Calculations on EuSnSeTe (I-4m2) with MACE-MPA-0 (machine-learned potential) yield a cell volume per atom of 31.6 Å3/atom.
With DFT-r2SCAN, we obtain for Mg3Zn3S4Se2 (P3m1) a direction-averaged hole mass m$_{h}$ (harmonic mean) of 0.484 m_0.
With DFT-r2SCAN, we obtain for Ti6CoPd (Pm-3) a D(E) averaged from about 0.2 eV below to about 0.2 eV above E$_{F}$ of 1.351 states/eV per atom.
Calculations on CSe$_{2}$ (carbon diselenide) (P6$_{3}$/mmc, no. 194) with rev-vdW-DF2 yield an E$_{f}$ of 1.52 eV atom⁻¹.